DFT results

r²SCAN predicts that Ga0.7Ba0.3O1.35 in contact with Si (remark: a learned potential made the glass; this method failed its lab check) has a gate dielectric density of 4.958 g/cm^3 and an insulator's high-frequency relative permittivity ε∞ of 3.205.